Calculated properties

## rhombohedral BaTiO3, Pt at the Ba position
r2SCAN meta-GGA results
remark: the spin is unsure; this charge state isn't settled
μ_Pt in the PAW sphere at defect charge state q = +5: 0.19 Bohr magnetons
μ_Pt in the PAW sphere at defect charge state q = +1: 0.56 Bohr magnetons